Calculated properties

gas-phase W(CO)(N₂) fragmentation yielding W(CO) and N₂ was studied in PBE0-D3(BJ)//ωB97X-D3(BJ) (remark: not checked against measurements; a ground state's spin is unsure), where its bond dissociation energy at 0 K equals 1.00 eV.
Within optB88-vdW//rev-vdW-DF2, scission of C₂H₅* into CH₃CH* and H* on γ-TiAl(110) terminated by Al (remark: not checked against measurements) is found to have a reaction energy (each species adsorbed separately) of -0.44 eV.
An O atom (bonded to 1 Ga and 3 Zn; 3.23 Å from the defect) at an O vacancy holding one H (charge +1; as H on metal; the missing O was bonded to 1 In, 1 Ga and 1 Zn; nearest metals Ga at 1.8 Å, Zn at 1.9 Å, In at 2.2 Å, In at 3.5 Å and Ga at 3.5 Å) in amorphous In-Ga-Zn oxide (In:Ga:Zn = 2:1:2) was studied in HSE06 on r²SCAN geometries (remark: such values missed their lab check; a learned potential made the glass), where its quadrupole coupling C_Q of ¹⁷O equals 1.01 MHz.
CH₃CH₂CH₂CH on Si-terminated hexagonal MoSi₂(101̄1) was studied in rev-vdW-DF2 (remark: this method missed its lab check), where its formation energy (against CH4(g) and H2(g)) equals 2.09 eV.
Trimethylaluminium adsorbed on a full inhibitor layer of aniline (bound by aniline + OH* → C6H6N* + H2O; 4.5 per nm²) on amorphous Al2O3 with 7.2 OH per nm² (1.11 nm² cell, gas at 10 Pa) was studied in transition-state theory on HSE06-D3(BJ)//r²SCAN+rVV10 (remark: not checked against measurements; one patch of a glass that a learned potential made; the slab has a lower form; with estimated vibrations), where its log10 of the equilibrium fractional coverage by the intact molecule, ignoring reactions (250 °C) equals -12.1.
Within ωB97M-V/SMD//B3LYP-D4, the intermediate in the aqueous oxidation of the Si-Si bond of Si(SiH3)2(OH)-SiH3 (a cluster model of silicon) by HO2⁻ (1 further explicit water, etchant at 1 mol/L, multistep oxidation; at this point: adduct) is found to have a Si-Si Wiberg bond order (bond to the leaving group) of 0.94, an intrinsic atomic orbital charge on the central Si of 0.60 e and an intrinsic atomic orbital charge on the leaving Si of 0.35 e.
An O atom (bonded to 1 Ga and 3 Zn; 3.34 Å from the defect) at an O vacancy holding one H (charge -1; as H on metal; the missing O was bonded to 3 In and 1 Ga; nearest metals Zn at 1.4 Å, In at 1.8 Å, In at 2.3 Å, Ga at 3.0 Å and Ga at 3.5 Å) in InGaZnO₄ (amorphous, low density, 5.53 g/cm³) was studied in r²SCAN (remark: not checked against measurements; a learned potential made the glass; metals trap two of the electrons, and in HSE06 such forms are almost never as stable as charge +1; includes a lasting rearrangement of the glass; without the cell's charged background, about 0.2 eV higher per unit of positive charge; with the core hole its sign may differ), where its initial-state O 1s binding-energy shift (relative to its element's mean in the defect-free film) equals 0.43 eV and its initial-state O 1s binding-energy shift (relative to the same atom without the defect) equals -0.18 eV.
Within PBEsol ΔSCF on HSE06 geometries, an Al atom (bonded to 4 O at 1.73 to 1.81 Å; 1.8 Å from the defect's centre; 1.5 Å into the amorphous Al2O3 from the interface at the Ga face (0001) of GaN) at an O vacancy (charge +2; 2.7 Å into the amorphous Al2O3 from the interface at the Ga face (0001) of GaN) in a stack of Al₂O₃ layer on the (0001) surface of GaN (remark: atoms' shifts narrowly missed their lab check; one small model of the interface; the glass has partly ordered; includes a wider rearrangement of the stack; atoms move off their sites; the frozen core made Al's shifts 12% off in test molecules) is found to have a core-level Al 2p binding-energy shift (relative to the mean line inside the amorphous Al2O3 without the defect) of -0.09 eV, an initial-state part of the Al 2p shift (relative to the mean line inside the amorphous Al2O3 without the defect) of 0.03 eV and a final-state (screening) part of the Al 2p shift (relative to the mean line inside the amorphous Al2O3 without the defect) of -0.12 eV.
the gas-phase dissociative ionization e⁻ + Se(NEtMe)(OH) → Se(OH)⁺ + NEtMe + 2 e⁻ was studied in B2GP-PLYP-D3(BJ)//ωB97X-D3(BJ) (remark: not checked against measurements), where its thermochemical threshold energy at 0 K equals 11.31 eV.
The reaction SiMe3* → SiMe2* + Me* (further dissociation; following SiMe3(NMe2) → SiMe3* + NMe2*; the grafted Si is bonded to three Mo of the surface) on pristine Mo(110) surface (slab model with a 1.12 nm² lateral cell) was studied in transition-state theory on r²SCAN+rVV10 (remark: not checked against measurements), where its log10 of the rate constant of crossing the barrier in s⁻¹ (100 °C) equals 6.4, its log10 of the rate constant of crossing the barrier in s⁻¹ (200 °C) equals 7.7, its log10 of the rate constant of crossing the barrier in s⁻¹ (300 °C) equals 8.5 and its log10 of the rate constant of crossing the barrier in s⁻¹ (400 °C) equals 9.2.
cleavage of the VO–Cl bond in gas-phase VOCl was studied in CCSD(T)//ωB97X-D3(BJ) (remark: not checked against measurements; some of this molecule's thresholds have a large triples correction), where its bond dissociation energy at 0 K equals 4.45 eV.
Within r²SCAN, an O atom (bonded to 3 In and 1 Zn; 3.03 Å from the defect) at an O vacancy holding one H (charge -1; as H on metal; the missing O was bonded to 3 In; nearest metals In at 1.8 Å, In at 2.0 Å, In at 2.5 Å, Zn at 2.6 Å and In at 3.6 Å) in amorphous mixed oxide of indium, gallium and zinc in the atomic proportions 3:1:1 (remark: not checked against measurements; a learned potential made the glass; metals trap two of the electrons, and in HSE06 such forms are almost never as stable as charge +1; without the cell's charged background, about 0.2 eV higher per unit of positive charge; with the core hole its sign may differ) is found to have an initial-state O 1s binding-energy shift (relative to its element's mean in the defect-free film) of -0.73 eV and an initial-state O 1s binding-energy shift (relative to the same atom without the defect) of 0.00 eV.
Within DD-PBE0, interstitial O in amorphous In-Ga-O with an In/Ga atomic ratio of 3/1 (where at net charge 0 the defect is a peroxide dumbbell, its two O ends bound to In at 2.23/2.24 Å and 2.07/2.17 Å respectively) (remark: a learned potential made the glass; not checked against measurements, and a related check on crystals missed; a single hole may be bound too weakly; one site in one model) is found to have an effective correlation energy U of -1.19 eV.
an O vacancy near the interface of amorphous Al2O3 on bixbyite In2O3(001) (7.3 Å into the bixbyite In2O3 from interface 1, total charge +2, reaction: H in the O vacancy + H on a nearby anion → the vacancy + H2) was studied in r²SCAN + harmonic transition-state theory (remark: one path at one site in one model; may include a change elsewhere in the stack; an end point may not be fully relaxed; only H's modes are counted; no tunnelling; not checked against measurements), where its kinetic isotope effect on the forward rate, hydrogen over deuterium (at 125 °C) equals 2.5 and its kinetic isotope effect on the forward rate, hydrogen over deuterium (at 400 °C) equals 1.9.
Within r²SCAN, an O atom (bonded to 3 Ga; 3.63 Å from the defect) at an O vacancy holding one H (charge -1; as H on metal; the missing O was bonded to 3 Ga; nearest metals Ga at 1.1 Å, Ga at 1.6 Å, Ga at 2.5 Å, Ga at 3.1 Å and Ga at 3.4 Å) in amorphous Ga₂O₃ (a-Ga₂O₃) (remark: not checked against measurements; a learned potential made the glass; metals trap two of the electrons, and in HSE06 such forms are almost never as stable as charge +1; without the cell's charged background, about 0.2 eV higher per unit of positive charge; with the core hole its sign may differ) is found to have an initial-state O 1s binding-energy shift (relative to its element's mean in the defect-free film) of -0.54 eV and an initial-state O 1s binding-energy shift (relative to the same atom without the defect) of 0.09 eV.
HfO₂ with the monoclinic P21/c structure, Yb acceptors on 6.25% of the cation sublattice, O-site vacancies (1.56%) providing charge compensation (relaxed lattice parameters and positions (zero stress), one Hf₃₀Yb₂O₆₃ SQS, no configurational averaging) was studied in r²SCAN+rVV10, where its mean Born effective charge of Yb equals 3.81 e, its mean Born effective charge of Hf equals 5.10 e and its mean Born effective charge of O equals -2.55 e.
Within HSE06, substitutional Ge on the Si site in sinoite (disilicon dinitride oxide) (charge -1, spin 1/2, about C1 symmetry, nucleus: N with 2 Si at 1.69 to 1.70 Å and 1 Ge at 1.89 Å, 1.89 Å from the atom with the most spin) (remark: this charge is never the stable one) is found to have a principal ¹⁴N hyperfine value (smallest in size) of 23.1 MHz, a principal ¹⁴N hyperfine value (middle in size) of 23.2 MHz, a principal ¹⁴N hyperfine value (largest in size) of 29.4 MHz and a core-polarization part of the isotropic ¹⁴N hyperfine coupling of -1.46 MHz.
the gas-phase electron-impact dissociative ionization e + FeF(CO)₄ → FeF(CO)₃⁺ + CO + 2e was studied in PBE0-D3(BJ)//ωB97X-D3(BJ) (remark: not checked against measurements), where its thermochemical threshold energy at 0 K equals 8.43 eV.
Within r²SCAN + T-matrix and Boltzmann transport, Pt in an interstitial position in diamond cubic elemental silicon (neutral defects at 1e20 cm⁻³) (remark: this method missed its lab check; rough, as an atom is too loosely held to be harmonic) is found to have a lattice thermal conductivity at 300 K (with only the defect's force-constant change, as if it had no mass) of 95.7 W/(m K).
N2 adsorbed on Si-terminated tetragonal WSi2(112) was studied in r²SCAN+rVV10//rev-vdW-DF2 (remark: the same calculation in rev-vdW-DF2 missed its lab check), where its adsorption energy (negative if bound) equals -0.13 eV and its formation energy (against NH3(g) and H2(g)) equals 1.86 eV.
H2O adsorbed on a full inhibitor layer of acetic acid (bound by AcOH → C2H3O2* + ½ H2; 5.6 per nm²) on TiN (100), bare (1.78 nm² of surface per supercell) was studied in r²SCAN+rVV10, where its change in the cell's dipole moment on adsorption (positive if its positive end points outward) equals -0.25 e Å, its change in work function on adsorption equals 0.25 eV, its zero-point correction to the adsorption energy equals 0.09 eV and its harmonic entropy of adsorption (250 °C, 1 bar) equals -138 J/(mol K).
gaseous Y(iPr-fmd) (name: (N,N'-diisopropylformamidinato)yttrium) was studied in ωB97M-V without VV10//ωB97X-D3(BJ) (remark: not checked against measurements), where its mean static electronic polarizability equals 36.5 Å³.
Within RPBE//rev-vdW-DF2, CCHCHCHCHC* → CHCHCHCHC* + C* on Ir(111) (remark: not checked against measurements) is found to have a reaction energy (each species adsorbed separately) of 0.15 eV.
Within r²SCAN ΔSCF on r²SCAN+rVV10 geometries, an N atom (in C4H13N2Si; bonded to 2 C and Si; accepting an H bond from O) of the adsorbed product of the step O-H* + SiH(NMe2)3 → O-SiH(NMe2)2* + HNMe2 on (101)-oriented α-cristobalite SiO₂ with a single-silanol surface concentration of 4.9 × 10¹⁴ cm⁻² (θ = 0.61 nm⁻²) (remark: its lab check passed, but had no case like this; the product may have lower forms) is found to have a core-level N 1s binding energy (from the vacuum level of the adsorbate-free surface, calibrated to one measured line) of 404.49 eV.